With r²SCAN, we obtain for RbLi4Ag3F12 (space group Im-3) a cell volume per atom of 11.5 Å³/atom.